We ran HSE06-D3(BJ)//r2SCAN+rVV10 on the reaction N-SiH3* + N → N-SiH2* + NH (hydrogen abstraction by a radical; following N-H* + SiH3(NiPr2) → N-SiH3* + HNiPr2; the grafted Si is bonded to one NH of the surface) on β-Si3N4(0001) terminated with 6.0 NH2 and 6.0 NH groups per nm² (1.50 nm² cell) and found that its theoretical thin-slab band gap including surface states before the reaction is 4.34 eV, its top of the slab's occupied states referenced to vacuum before the step is -5.14 eV, its lowest unoccupied eigenvalue of the slab prior to the step (E_vac = 0) is -0.81 eV, its theoretical band gap Eg of the thin slab with surface states at the transition-state geometry is 2.70 eV, its theoretical gap between the highest occupied and lowest unoccupied levels of the reacted thin slab (surface states included, any gaseous product removed) is 2.68 eV and its E_HOMO − E_vac of the slab after the reaction step with any gaseous product removed is -4.69 eV. We ran HSE06-D3(BJ)//r2SCAN+rVV10 on the etch step F2(g) → F (on a further Si and a further Si) + F (on a further Si), with the surface's Si-Si and Si-Si parted (the first reaction of F2 near the Si-O back bond of (*O)2(*SiH)SiH; O inserted in two of its back bonds) on Si(100)-(2×1), with one H on each dimer atom (1.18 nm² cell) (remark: its k-points omit Γ, so the gap may be too wide) and found that its theoretical band gap of the thin slab before the reaction step, including surface states is 2.23 eV, its highest occupied orbital energy of the initial slab on the absolute vacuum scale is -5.53 eV, its vacuum-referenced lowest unoccupied eigenvalue of the slab prior to the step is -3.29 eV and its theoretical post-reaction thin-slab bandgap (products adsorbed, surface states included) is 1.46 eV. We ran HSE06-D3(BJ)//r2SCAN+rVV10 on the reaction O-H* + NbF5 → O-NbF4* + HF (first ligand exchange) on SiO2(101) (α-cristobalite, 4.9 single silanols/nm²) (1.63 nm² cell) and found that its theoretical thin-slab band gap including surface states before the reaction is 7.75 eV, its top of the slab's occupied states referenced to vacuum before the step is -9.19 eV, its lowest unoccupied eigenvalue of the slab prior to the step (E_vac = 0) is -1.44 eV, its theoretical band gap Eg of the thin slab with surface states at the transition-state geometry is 5.81 eV, its theoretical gap between the highest occupied and lowest unoccupied levels of the reacted thin slab (surface states included, any gaseous product removed) is 5.44 eV and its E_HOMO − E_vac of the slab after the reaction step with any gaseous product removed is -9.26 eV. We ran HSE06-D3(BJ)//r2SCAN+rVV10 on the etch step *Al + *OH + HF(g) + NH3(g) → *Al-F + H2O(g) + NH3(g) (HF turning OH into H2O, with NH3 as the proton's relay) on AlN(0001) with 3 OH + 1 H2O per four top-layer Al atoms, one on each (1.00 nm² cell) (remark: one edge is a state of the slab's back; the polar slab has an unscreened field; the surface is metastable, as it has a lower form) and found that its theoretical band gap of the thin slab before the reaction step, including surface states is 4.01 eV, its highest occupied orbital energy of the initial slab on the absolute vacuum scale is -7.56 eV and its vacuum-referenced lowest unoccupied eigenvalue of the slab prior to the step is -3.55 eV. We ran HSE06-D3(BJ)//r2SCAN+rVV10 on the etch step (*Ge)GeF3 + HCl(g) → *GeH + GeClF3(g) (HCl breaking the last Ge-Ge back bond; once the site has reacted with 2 HF) on H/Ge(100)-(2×1) with H-Ge-Ge-H dimers (1.28 nm² cell) (remark: its k-points omit Γ, so the gap may be too wide; may include the relief of strain in an etched pit; other bonds change too) and found that its theoretical electronic band gap of the thin slab model at the end of the step, including surface states, with any evolved gas removed is 1.72 eV, its E_HOMO − E_vac of the slab (after the step, any gaseous product desorbed) is -4.98 eV and its slab LUMO energy vs. vacuum after reaction, with any gas-phase product removed is -3.26 eV. When the etch step (*Si)GeH3 + *Si-H → *Si + *Si + GeH4(g) (GeH4 leaving, with a neighbour's H; once the site has reacted with 2 H2) on (100)-oriented Si0.5Ge0.5 with a 2×1 surface whose dimer atoms each carry one H (at the Ge that starts bonded to H at 1.53, H at 1.53, H at 1.54 and Si at 2.39 Å, whose 2.39 Å bond breaks, 1.22 nm² cell) is calculated with HSE06-D3(BJ)//r2SCAN+rVV10 (remark: its k-points omit Γ, so the gap may be too wide; may include the relief of strain in an etched pit; one random arrangement of the alloy), the theoretical electronic band gap of the thin slab model at the end of the step, including surface states, with any evolved gas removed is 1.03 eV, the E_HOMO − E_vac of the slab (after the step, any gaseous product desorbed) is -5.34 eV and the slab LUMO energy vs. vacuum after reaction, with any gas-phase product removed is -4.31 eV. We ran HSE06-D3(BJ)//r2SCAN+rVV10 on the reaction Ga(CH3)3(g) → Ga(CH3)2* + CH3* (dissociative adsorption; Ga(CH3)2 goes to the P atom and CH3 to the In atom) at two bonded surface atoms (bare In and bare P) on adsorbate-free InP(110) (1.47 nm² cell) (remark: its k-points omit Γ, so the gap may be too wide) and found that its theoretical thin-slab band gap including surface states before the reaction is 2.37 eV, its top of the slab's occupied states referenced to vacuum before the step is -5.83 eV, its lowest unoccupied eigenvalue of the slab prior to the step (E_vac = 0) is -3.46 eV, its theoretical band gap Eg of the thin slab with surface states at the transition-state geometry is 2.42 eV and its theoretical electronic gap of the thin slab model with its surface states after reaction and before any product desorbs is 2.40 eV. We ran HSE06-D3(BJ)//r2SCAN+rVV10 on the etch step *MgBr + HBr(g) → *MgBr-Br + H (on 1 O) (HBr splitting its H-Br bond; once the site has reacted with 1 HBr) on clean MgO(100) surface (1.41 nm² cell) and found that its theoretical band gap of the thin slab before the reaction step, including surface states is 4.48 eV, its highest occupied orbital energy of the initial slab on the absolute vacuum scale is -6.69 eV and its vacuum-referenced lowest unoccupied eigenvalue of the slab prior to the step is -2.21 eV.